{"formula": "the transition state of the gas-phase reaction Hf(N(CH3)2)3Cp + Si(NH2)4 → Hf(NHSi(NH2)3)(N(CH3)2)3 + CpH", "case": "singlet path; second reactant: a molecular model of an amino group; surface modeled: silicon nitride", "xc": "ωB97X-D3(BJ)", "remark": "another of the model's groups binds in the highest saddle, which may lie too low", "Hf-C distance (breaking bond) [Å]": 3.05, "Hf-C Mayer bond order (breaking bond)": 0.45, "H-N distance (breaking bond) [Å]": 1.40, "H-N Mayer bond order (breaking bond)": 0.29, "Hf-N distance (forming bond) [Å]": 2.26, "Hf-N Mayer bond order (forming bond)": 0.58}
{"formula": "5-atom Ni cluster supported on α-cristobalite SiO2(101) with a single-silanol density of 4.9 nm⁻²", "case": "best structure from the search, no reaction with the substrate", "xc": "rev-vdW-DF2", "remark": "the same calculation in r2SCAN+rVV10 missed its lab check; may include a change of the surface itself; rests on an intact structure that is metastable against reacting with the surface; the program warned about an electronic state; a cluster changed between flat and heaped in this method", "binding energy per atom against free atoms (positive if bound) [eV]": 2.72}
{"formula": "gaseous SiF3(NHMe)⁺", "case": "doublet, cation of: trifluoro(methylamino)silane", "xc": "ωB97X-D3(BJ)", "zero-point energy [eV]": 1.716}
{"formula": "monoclinic Ga2O3 (β phase, C2/m) with a substitutional Hf density of 9.5×10²⁰/cm³ (2.5% of the Ga lattice sites)", "case": "ordered neutral dopants, site CN = 6 (O neighbors), undoped-host lattice (r2SCAN), w/o SOC", "xc": "LAK on r2SCAN geometries", "remark": "not checked against measurements", "shift of the valence band edge on doping (aligned at the host's cores) [eV]": -0.039, "spectral weight kept by the valence band edge [%]": 96, "share of the valence band edge on Hf [%]": 0.0, "shift of the conduction band edge on doping (aligned at the host's cores) [eV]": 0.032, "spectral weight kept by the conduction band edge [%]": 98, "share of the conduction band edge on Hf [%]": 0.7}